First-principles data

| Formula | Space group | Functional | Volume [Å³/atom] |
|---|---|---|---|
| CaAg2F6 | P-1 | r2SCAN+rVV10 | 13 |